1. Mg2AlCr3S8 (R-3m, no. 166): DFT (r2SCAN) formation energy -1.3 eV/atom